DFT results

| formula | system | functional | remark | C_Q(¹¹⁵In) [MHz] |
|---|---|---|---|---|
| amorphous InGaZnO4 | In atom (bonded to 5 O; 3.92 Å from the defect) at interstitial H (charge -1; as a hydroxyl; nearest metals Ga at 2.5 Å, Ga at 2.7 Å, In at 2.7 Å, Zn at 2.7 Å and Ga at 2.8 Å) | LAK on r2SCAN geometries | such values missed their lab check, which had only other elements; a learned potential made the glass; it may ionize in a larger cell; metals trap two of the electrons, and in HSE06 such forms are almost never as stable as charge +1; includes a lasting rearrangement of the glass; the sign means little, as η is near 1 | 55 |